First-principles data

an extra Bi atom in porous organosilicate glass (SiCOH) with two methyl groups to three Si, mean over cells' lowest sites by DD-PBE0 on r2SCAN geometries (remark: not checked against measurements; the glass is a bond-switching model) => (+/2+) CTL above the VBM 3.47 eV, (0/+) CTL above the VBM 4.83 eV, acceptor ionization energy (-/0) 8.15 eV
rutile stannic oxide (P4₂/mnm, #136), Ta_Sn-Al_Sn pair, charge +1, spin 1/2, about Cs symmetry, nucleus: Sn with 6 O at 2.03 to 2.25 Å, 2.25 Å from the atom with the most spin by HSE06 (remark: the isotropic part lacks core polarization) => tin-119 hyperfine tensor eigenvalue with the smallest absolute value 73.0 MHz, intermediate-magnitude principal value of the ¹¹⁹Sn hyperfine tensor 77.3 MHz, tin-119 hyperfine tensor eigenvalue with the largest absolute value 92.0 MHz
Nb₂O₅ glass, reaction Nb-O + HF → Nb-F + H-O of one molecule with one Nb-O bond, single typical site: bond length 2 Å, Nb under attack with 6 O neighbors, departing O with 2 Nb neighbors and a bond angle of 163° by r2SCAN+rVV10 (remark: not checked against measurements; a learned potential made the glass; other bonds change too; the search is unsure in glasses with a metal) => ΔE(free molecule + empty glass → pre-reaction complex) -0.86 eV
bilayer of α-In2Se3-type In2Te3 (fourfold side down) in AbBcA CaAbC stacking, registry given bottom first, anions in caps by LDA (remark: not checked against measurements; rough, as the gap is nearly or fully closed; a layer's own planes slip at some shifts, so it may keep its form only by symmetry) => E − E(AbBcA BcCaB) 27.11 meV per unit cell, interlayer spacing d (between the facing atomic planes) 3.068 Å, potential step (top vacuum minus bottom vacuum) -1447.7 mV, interlayer shear frequency ωS in the rigid-layer model 11.3 cm⁻¹, layer-breathing phonon frequency with the layers treated as rigid 21.2 cm⁻¹
Si–O bond cleavage in Si(OH)₂F-OSiH₃ (a cluster model of SiO₂) by HF₂⁻ in aqueous solution, microsolvated with 1 extra H2O, 1 mol·L⁻¹ etchant, associative (via adduct) by ωB97M-V/SMD//B3LYP-D4 (remark: this method missed its lab check; with so few waters the barrier may be far off) => ΔG‡ component at 25 °C from the electronic energy in vacuum -100.3 kJ/mol, continuum solvation correction ΔΔG_solv to the free-energy barrier at 25 °C 68.2 kJ/mol, contribution of the zero-point energy change to the free energy of activation at 25 °C 12.7 kJ/mol, thermal enthalpy component of the free energy barrier at 25 °C -2.0 kJ/mol, −TΔS contribution to ΔG‡ at 25 °C 53.0 kJ/mol
alpha-aluminum oxide, Irᵢ center, q = +3 by r²SCAN (remark: such values missed their lab check; metastable, as the same atoms form a lower defect) => mean initial-state O 1s binding energy shift of 3 atoms at 1.7 Å from the defect centre, relative to the pristine crystal 2.45 eV, mean initial-state O 1s binding energy shift of 3 atoms at 2.7 Å from the defect centre, relative to the pristine crystal 2.06 eV, mean initial-state O 1s binding energy shift of 3 atoms at 2.8 Å from the defect centre, relative to the pristine crystal 1.94 eV
P63mc 4H-SiC with 2.78% Zn occupancy of the C sublattice (1.3×10²¹ cm⁻³), ordered array of neutral impurities on hexagonal (h) sites, 4 nearest-neighbor Si, pure host's r2SCAN lattice, local symmetry 3m, spin-orbit coupling neglected by r²SCAN (remark: not checked against measurements; another form is close in energy, and other methods may prefer it) => calculated band centre of the second-lowest impurity band in the band gap above the VBM 1.51 eV, calculated second-lowest in-gap impurity band bottom above the VBM 1.31 eV, calculated highest energy of the second in-gap impurity band from the bottom above the top of the valence band 2.19 eV, filling of the second-lowest dopant-induced band in the gap 81 %, Zn weight of the second-lowest in-gap impurity band 28 %, fraction on the neighbours of Zn of the second-lowest impurity band in the gap 29 %
(100)-oriented δ-ZnCl₂ surface, reaction Zn* + 2 Cl* + H2O(g) → Zn vacancy + ZnCl(OH)(g) + HCl(g) at a top Zn atom (originally bonded to 4 Cl), periodic surface cell, 1.82 nm² in area by rev-vdW-DF2//r2SCAN+rVV10 (remark: r2SCAN+rVV10 missed its lab check on which materials etch) => ΔE_rxn per atom removed (overall reaction) 3.11 eV
the reaction Si2Cl6* → 2 SiCl3* on Si-terminated Mo3Si(110) precovered with 3.0 PF3 per nm², 1.35 nm² cell by r2SCAN+rVV10//rev-vdW-DF2 (remark: the same calculation in rev-vdW-DF2 missed its lab check on clean surfaces' barriers; the layer rearranges into a higher form than its reference, and a lower one may exist; only an estimate, as no saddle converged) => ETS − EIS, with the adsorbed reactant as initial state 0.99 eV
additional F atom in a-Ru₇₂B₂₈, one cell, deepest site, neighbors: Ru (2.11 Å), Ru (2.13 Å), Ru (2.25 Å), Ru (2.57 Å), ZPE excluded by r²SCAN (remark: not checked against measurements; a most stable site has a host atom moved to another place, and a lower one may have been missed; a learned potential made the glass) => E_sol (most stable site, per atom, vs. F₂ gas) -1.07 eV
the reaction Ir(CH2CHCHCH2)(Cp)* → Ir(CH2CHCHCH2)* + (Cp)* on Ir(111) precovered with 1.9 (Cp) per nm², 1.61 nm² cell by rev-vdW-DF2 (remark: this method missed its lab check on clean surfaces' barriers; the layer has a lower arrangement that the search missed; DFT didn't follow the whole path) => ETS − EIS, with the adsorbed reactant as initial state 1.08 eV
2H-aluminum nitride, Zn_Al-Hf_Al pair, charge +1, spin 1/2, about Cs symmetry, nucleus: N with 3 Al at 1.85 to 1.88 Å and 1 Zn at 1.96 Å, 3.31 Å from the atom with the most spin, mean of 2 alike by HSE06 => ¹⁴N A-tensor eigenvalue of smallest magnitude -0.72 MHz, nitrogen-14 hyperfine interaction tensor eigenvalue with the middle absolute value -0.78 MHz, largest-magnitude principal component of the nitrogen-14 hyperfine interaction 8.63 MHz, core spin-polarisation contribution to the ¹⁴N Fermi contact term -3.02 MHz
Ge(110) surface with all other surface sites capped by H, reaction SnH3* + H* → SnH2* + H2(g) (elimination from an adsorbed fragment; the group's H leaves with the other site's H) at two bonded surface atoms (Ge-SnH3 and Ge-H), slab model with a 1.36 nm² lateral cell by rev-vdW-DF2//r2SCAN+rVV10 (remark: not checked against measurements) => barrier height 1.17 eV, reverse barrier from the adsorbed products 0.43 eV
fluorinated ZnO(101̄0) surface of wurtzite, 11.9 F per nm², O atom (bonded to Ru, and to Zn of the surface) of intact adsorbed RuO4, coverage = 0.75/nm2 by PBEsol ΔSCF on r2SCAN+rVV10 geometries (remark: its lab check passed, but had no case like this; the surface is metastable, as it has a lower form; less sure, as electrons probably drifted into a level that the hole pulls down) => O 1s BE (vs. E_vac of the adsorbate-free surface, one-point calibration to experiment) 538.13 eV, O 1s core-level shift with respect to the substrate line 0.94 eV
cleavage of SiH₃CH₃* into SiH₂CH₃* and H* on the (111) face of Ni/Si-terminated NiSi predosed with 1.3 iPr-amd per square nanometre, 1.54 nm² cell, iPr-amd: N,N'-diisopropylacetamidinate by harmonic transition-state theory on r2SCAN+rVV10//rev-vdW-DF2 (remark: the same calculation in rev-vdW-DF2 missed its lab check on clean surfaces' barriers; only an estimate, as no saddle converged) => log10(k_rev/s⁻¹) at 300 °C, per site at unit coverages 2.1, log10 of the reactive sticking coefficient at 300 °C, neglecting site blocking by the layer -0.4
monoclinic hafnia (P2₁/c, #14), W_Hf-La_Hf pair, charge -1, spin 1, about C1 symmetry, nucleus: O with 1 W at 2.00 Å, 1 Hf at 2.03 Å and 1 La at 2.41 Å, 2.0 Å from the atom with the most spin by DD-PBE0 on HSE06 geometries => isotropic hyperfine parameter a for ¹⁷O 0.21 MHz, ¹⁷O anisotropic HFCC A_aniso (A∥ = A_iso + 2A_aniso) -2.60 MHz, ¹⁷O NQCC -3.04 MHz, N↑ − N↓ in the atom's Voronoi cell 0.066 electrons
interstitial Ca in amorphous Ta₃N₅, charge state +2, EF at midgap, averaged over the lowest-energy site of each cell by DD-PBE0 on r2SCAN geometries (remark: not checked against measurements; a learned potential made the glass) => solution energy relative to an isolated Ca atom -6.67 eV
protonolysis reaction Al(C₂H₅)₃(g) + CH₃SH(g) → Al(C₂H₅)₂(CH₃S)(g) + C₂H₆(g) by ωB97M-V//ωB97X-D3(BJ) => enthalpy change of the reaction at 298 K -120.5 kJ/mol, Gibbs free energy change for the reaction at 100 °C and 1 bar -115.9 kJ/mol, Gibbs free energy change for the reaction at 200 °C and 1 bar -114.4 kJ/mol, Gibbs free energy change for the reaction at 300 °C and 1 bar -112.7 kJ/mol, Gibbs free energy change for the reaction at 400 °C and 1 bar -110.9 kJ/mol
reaction of gaseous ScBr₃ with 5/2 SiH₃Cl(g) to give solid ScSi, 3/2 SiBr₂(g), 5/2 H₂(g) and 5/2 HCl(g) by ωB97M-V with measured sublimation enthalpies and rev-vdW-DF2's formation energy of the solid (remark: this method missed its lab check) => reaction enthalpy ΔH at T = 298 K 3.96 eV
the reaction WOCl4* → WCl4* + O* on Si-terminated tetragonal WSi2(112) precovered with 18.5 W per nm², 1.24 nm² cell by r2SCAN+rVV10//rev-vdW-DF2 (remark: the same calculation in rev-vdW-DF2 missed its lab check on clean surfaces' barriers; the barrier may be far too high, as the path may not begin at the reactant's lowest pose; the saddle has no imaginary mode on a rigid slab; the layer is metastable; the clean surface was searched harder than the layer; the clean surface's value is doubtful; further bonds break past the saddle) => ΔEa,app (covered − clean), with gas-phase reference states -5.80 eV
amorphous indium-gallium oxide (1:2 In:Ga), O atom (bonded to 2 In and 1 Ga; 3.95 Å from the defect) at interstitial H (charge -1; as a hydroxyl; nearest metals In at 2.5 Å, In at 2.5 Å, In at 2.5 Å, Ga at 2.9 Å and Ga at 3.1 Å) by LAK on r2SCAN geometries (remark: such values missed their lab check; a learned potential made the glass; metals trap two of the electrons, and in HSE06 such forms are almost never as stable as charge +1; includes a lasting rearrangement of the glass) => ¹⁷O QCC (C_Q) 5.34 MHz
amorphous indium gallium zinc oxide with an atomic ratio of In:Ga:Zn = 4:1:1, O atom (bonded to 1 In, 1 Ga and 2 Zn; 2.69 Å from the defect) at an O vacancy holding one H (charge +1; as H on metal; the missing O was bonded to 2 In, 1 Ga and 1 Zn; nearest metals Ga at 1.9 Å, In at 2.3 Å, Zn at 2.5 Å, In at 2.7 Å and In at 3.9 Å) by r²SCAN (remark: not checked against measurements; a learned potential made the glass; without the cell's charged background, about 0.2 eV higher per unit of positive charge; with the core hole its sign may differ) => O 1s binding energy shift in the initial-state approximation, relative to the O mean in the pristine film 0.55 eV, ΔEB(O 1s, initial state) with respect to the same site in the defect-free cell 0.28 eV
first transition state in the aqueous cleavage of the Si-O bond of Si(OH)-O at a corner of the cube Si8O12, whose other corners bear H (a cluster model of SiO2) by acid hydrolysis with H3O⁺, 3 further explicit waters, etchant at 1 mol/L, associative path; at this point: Si-O forms and H transfer by ωB97M-V/SMD//B3LYP-D4 => WBI of the Si–O bond to the leaving group 0.70, partial charge on the central Si from IAO population analysis 1.92 e, leaving O atom charge (IAO) -1.00 e, Wiberg bond index of the forming Si–O bond 0.28
Mo(110) slab with a p(2×1) array of O adatoms in threefold-coordinated hollows (½ monolayer), C atom (in C6H14N; bonded to H, N and 2 C; C-N 1.49 Å, C-C 1.53 to 1.54 Å) of the adsorbed product of the step SiH3(NiPr2) → SiH3* + NiPr2*, coverage = 0.89/nm2 by r2SCAN+rVV10 (remark: the product may have lower forms) => internuclear distance of the carbon-hydrogen bond 1.12 Å, vertical offset Δz from the highest non-H atom of the pre-adsorption surface 1.6 Å